| compound | space group | case | theory | remark | result |
|---|---|---|---|---|---|
| rock-salt AlN co-doped with 4.17 at.% Ca and 4.17 at.% Ge (cation basis) | - | stress-free, Al44Ca2Ge2N48 SQS supercell, one configuration | HSE06 on r2SCAN+rVV10 geometries | this method missed its lab check | calculated band gap E_g (counting any defect levels) 4.27 eV |
| a-GaZnO (Ga:Zn = 1:1) | - | O atom (bonded to 2 Ga and 1 Zn; 3.68 Å from the defect) at an O vacancy holding two H (charge 0; as two H on metals; the missing O was bonded to 2 Ga and 1 Zn; nearest metals Ga at 1.7 Å, Ga at 2.9 Å, Ga at 3.1 Å, Zn at 3.6 Å and Ga at 3.7 Å) | r2SCAN | such values missed their lab check; a learned potential made the glass; includes a lasting rearrangement of the glass | ¹⁷O quadrupolar coupling constant C_Q 4.96 MHz; η (EFG) 0.20 |
| cubic SrTiO3 | Pm-3m | interstitial K | r2SCAN with HSE06 band edges | a lower state may be missing | most positive thermodynamically stable charge state 1 e; lowest charge state that is stable 0.00 e |
| elementary step cyclo[CH2CH2CH2CH2CH2CH2CHCH]* → cyclo[CH2CH2CH2CHCH2CH2CHCH]* + H* on the Al/Cu-terminated θ-CuAl2(101) surface | - | - | harmonic transition-state theory on rev-vdW-DF2 | this method missed its lab check on barriers | decadic logarithm of the forward rate coefficient in s⁻¹ at 200 °C -2.6; decadic logarithm of the forward rate coefficient in s⁻¹ at 300 °C 0.1; decadic logarithm of the forward rate coefficient in s⁻¹ at 400 °C 2.0; log10 of the reverse rate constant in s⁻¹ at 300 °C, per site at unit coverages 1.3; reactive sticking coefficient at 300 °C (log10) -11.2 |